Crystal & Symmetry & Method & Remark & Alloy formation enthalpy from the Cmcm parent compounds MnVO$_{4}$ and InVO$_{4}$ [meV/atom] \\
\hline
MnInV$_{2}$O$_{8}$ & C2/m, #12 & LDA & doubtful: the cell and its end members may not have kept one structure & 19.19 \\